Calculated properties

[RPBE//rev-vdW-DF2] reaction Al(CH3CH(CH2)CH3)3* → Al(CH3CH(CH2)CH3)2* + CH3CH(CH2)CH3* on Al-terminated D023-ZrAl3(110) (remark: no saddle, as the path falls straight to the products; a reactant or product has no intact minimum): energy of the proposed path's top relative to the gas-phase reactant = 0.27 eV